* BeZn$_2$S$_2$Te (Imm2): BEEF-vdW heat of formation -0.68 eV atom⁻¹